Computed values

PtCo2NiGe2 (No. 25)
functional: rev-vdW-DF2
remark: doubtful: it includes the strain energy of another functional's geometry
energy of mixing from PtNi3Ge2 and PtCo3Ge2 in the P4mm structure: 14.61 meV/atom